Simulation summary

When double perovskite Ba2MgWO6 (Fm-3m) is calculated with r2SCAN+rVV10, the highest vibrational frequency at Γ including longitudinal-transverse optical splitting is 819 cm⁻¹.